Q: What does r²SCAN+rVV10 with HSE06 band edges give for interstitial Ti in cristobalite-like GeSe2 (I-42d) (in the growth that favours it most, with chemical potentials relative to the elements of -3.09 eV for Ti) (remark: a lower state may be missing; an unsure finite-size correction; not checked against measurements)?
A: The ΔEf(q = +3) with the Fermi energy at the VBM is 0.17 eV.

Q: What does r²SCAN with HSE06 band edges give for a substitutional W impurity at the Ti site in rhombohedral barium titanate (at the chemical-potential limit giving the lowest formation energy, Δμ(W) = 0 eV, Δμ(Ti) = -3.44 eV (elemental references)) (remark: not checked against measurements)?
A: The ΔEf(q = +2) with the Fermi energy at the VBM is -6.20 eV and the defect formation energy E^f for a mid-gap Fermi level is -2.24 eV.

Task: estimate the r²SCAN+rVV10 with HSE06 band edges result for an interstitial Pd atom in antimonselite (antimony selenide) (under the most favourable growth conditions for the dopant, Δμ_Pd = -0.7 eV relative to the elemental phase) (remark: a lower state may be missing; not checked against measurements).
Answer: ΔEf(q = -2) with the Fermi energy at the VBM 3.02 eV and defect formation energy E^f for a mid-gap Fermi level 1.11 eV

Q: What does r²SCAN with HSE06 band edges give for Sc on Ta's site in ferroelectric LiTaO3 (R3c) (in the growth that favours it most, with chemical potentials relative to the elements of -8.01 eV for Sc and -8.51 eV for Ta) (remark: not checked against measurements)?
A: The ΔEf(q = +2) with the Fermi energy at the VBM is 1.42 eV, the ΔEf(q = +1) with the Fermi energy at the VBM is 2.45 eV, the ΔEf(q = -2) with the Fermi energy at the VBM is 6.11 eV and the defect formation energy E^f for a mid-gap Fermi level is 0.67 eV.

Q: What does r²SCAN+rVV10 with HSE06 band edges give for interstitial Ru in MgZnSe2 (P-4m2) (an ordered alloy, in the growth that favours it most, with chemical potentials relative to the elements of 0 eV for Ru) (remark: a lower state may be missing; not checked against measurements)?
A: The ΔEf(q = +2) with the Fermi energy at the VBM is 0.57 eV, the ΔEf(q = +1) with the Fermi energy at the VBM is 1.78 eV, the ΔEf(q = 0) with the Fermi energy at the VBM is 3.67 eV, the ΔEf(q = -1) with the Fermi energy at the VBM is 6.56 eV and the defect formation energy E^f for a mid-gap Fermi level is 3.25 eV.

Task: estimate the HSE06 result for a substitutional K impurity at the Sc site in ordered Sc0.125Al0.875N (Cm) (ordered alloy, chemical potentials referenced to the elemental phases) (remark: a hybrid suits this metal reservoir poorly; not checked against measurements).
Answer: ΔEf(q = -2) with the Fermi energy at the VBM 14.30 eV

Task: estimate the r²SCAN with HSE06 band edges result for a substitutional Ca impurity at the Ga site in ordered Ga0.25Al0.75P (P-43m) (alloy with ordered site occupancies, growth conditions best suited to forming the defect, μ_Ca − μ_Ca(elemental) = -2.4 eV, μ_Ga − μ_Ga(elemental) = -0.81 eV) (remark: not converged with the cell's size; not checked against measurements).
Answer: ΔEf(q = 0) with the Fermi energy at the VBM 2.78 eV, ΔEf(q = -1) with the Fermi energy at the VBM 3.30 eV and defect formation energy E^f for a mid-gap Fermi level 2.14 eV

Q: What does r²SCAN with HSE06 band edges give for a substitutional Cu impurity at the Hf site in ordered Hf0.5Zr0.5O2 (Cmmm) (at the chemical-potential limit giving the lowest formation energy, Δμ(Cu) = -0.47 eV, Δμ(Hf) = -9.21 eV (elemental references)) (remark: the host itself is unstable; the chemical potentials are unsure; not checked against measurements)?
A: The ΔEf(q = -1) with the Fermi energy at the VBM is 4.17 eV, the ΔEf(q = -2) with the Fermi energy at the VBM is 6.00 eV, the ΔEf(q = -3) with the Fermi energy at the VBM is 9.49 eV and the defect formation energy E^f for a mid-gap Fermi level is 0.71 eV.